Computed values

Q: What does PET-OMAD-S (machine-learned potential) give for the (100) PbFCl-type barium hydride chloride surface (8.8 Å film)?
A: The γ$_{surf}$ is 0.5 J/m2.

Task: estimate the DFT (PBEsol) result for the (100) tetragonal ordered CdS$_{0.4}$Se$_{0.4}$Te$_{0.2}$ surface [I$\bar{4}$m2, tetragonal] (4.3 Å film).
Answer: γ$_{surf}$ 0.3 J/m2

Task: estimate the PET-OMAD-S (machine-learned potential) result for the (11$\bar{2}$0) hexagonal tantalum monophosphide surface [P$\bar{6}$m2, hexagonal] (9.9 Å film).
Answer: γ$_{surf}$ 2.6 J/m2

Task: estimate the DFT (PBEsol) result for the (110) tetragonal Al2 Ir1 Rh1 surface [P4/mmm, tetragonal] (4.2 Å film).
Answer: γ$_{surf}$ 2.3 J/m2

Q: What does PET-OMat-S (machine-learned potential) give for the (10$\bar{1}$0) CdI2-type nickel ditelluride surface (6.6 Å film)?
A: The γ$_{surf}$ is 0.3 J/m2.

Task: estimate the DFT (LDA) result for the (10$\bar{1}$0) hexagonal Hg2 Na1 surface [P6/mmm, hexagonal] (13.5 Å film) (remark: doubtful: it includes the strain energy of another functional's geometry).
Answer: γ$_{surf}$ 0.7 J/m2

Q: What does r2SCAN+rVV10 give for the (11$\bar{2}$0) rhombohedral Pb1 S1 Se1 Sn1 surface [R3m, rhombohedral] (6.4 Å film)?
A: The γ$_{surf}$ is 0.5 J/m2.

Q: What does PET-OMat-S (machine-learned potential) give for the (11$\bar{2}$0) rhombohedral ordered Ba$_{0.5}$Ca$_{0.5}$F$_2$ surface [R$\bar{3}$m, rhombohedral] (4.1 Å film)?
A: The γ$_{surf}$ is 0.3 J/m2.

Q: What does DFT (LDA) give for the (110) surface plane of tetrataenite (NiFe) (8.7 Å film) (remark: doubtful: it includes the strain energy of another functional's geometry)?
A: The γ$_{surf}$ is 3.0 J/m2.

Task: estimate the PET-OMAD-S (machine-learned potential) result for the (100) monoclinic As2 Ga3 Sb1 surface [C2, monoclinic] (12.4 Å film).
Answer: γ$_{surf}$ 0.5 J/m2

Task: estimate the revPBE result for the (100) surface plane of cassiterite (tin(IV) oxide) (11.9 Å film) (remark: doubtful: it includes the strain energy of another functional's geometry).
Answer: γ$_{surf}$ 0.9 J/m2

Task: estimate the PW91 result for the (10$\bar{1}$0) hexagonal Cu1 Sc1 Si1 surface [P$\bar{6}$2m, hexagonal] (5.5 Å film) (remark: doubtful: it includes the strain energy of another functional's geometry).
Answer: γ$_{surf}$ 2.0 J/m2

Q: What does DFT (PBEsol) give for the (100) tetragonal As1 Cu1 Mn1 surface [P4/nmm, tetragonal] (8.9 Å film) (remark: not the ground state)?
A: The γ$_{surf}$ is 1.1 J/m2.

Q: What does DFT (PBEsol) give for the (10$\bar{1}$0) trigonal As2 Co1 Ni1 surface [P$\bar{3}$m1, trigonal] (9.4 Å film) (remark: doubtful: it includes the strain energy of another functional's geometry)?
A: The γ$_{surf}$ is 1.1 J/m2.

Task: estimate the DFT (PBEsol) result for the (10$\bar{1}$0) hexagonal Na1 Sb1 Sn1 surface [P6$_3$mc, hexagonal] (3.7 Å film).
Answer: γ$_{surf}$ 0.4 J/m2

Task: estimate the DFT (PBE) result for the (11$\bar{2}$0) rhombohedral Be1 Cd1 S1 Se1 surface [R3m, rhombohedral] (7.7 Å film) (remark: doubtful: it includes the strain energy of another functional's geometry).
Answer: γ$_{surf}$ 0.3 J/m2